Computed values

formula  system  functional  remark  thermodynamic transition level ε(0/-1) relative to the 4H-SiC valence band maximum [eV]  thermodynamic transition level ε(-1/-2) relative to the 4H-SiC valence band maximum [eV]
interstitial O near SiO2 on the (0001) and (000-1) faces of 4H-SiC  2.2 Å into the 4H-SiC from interface 2, the C face, (000-1), of 4H-SiC against SiO2, bonded to 3 Si at charge +2, bonded to 1 C + 2 Si at charge -2  HISS  one site in one model; a metastable level in HSE06; involves a charge that breaks a bond of the interface's own; the same calculation in HSE06 missed its lab check  3.29  3.44